We ran CCSD(T)//ωB97X-D3(BJ) on Cl⁺ fragment ion production via e⁻ + CaCl₂ → CaCl + Cl⁺ + 2e⁻ in the gas phase (remark: not checked against measurements) and found that its thermochemical threshold Eth(0 K) is 17.88 eV.
When the cyclo[CH₂CH₂CH₂CH₂CH₂CH] ring on Si-terminated WSi₂(112) (tetragonal phase) is calculated with rev-vdW-DF2, the total net Bader charge summed over the adsorbate atoms is -0.61 e, the work function change upon adsorption at one adsorbate per 1.24 nm² is -0.29 eV and the top harmonic vibrational frequency of the adsorbed species is 2958 1/cm.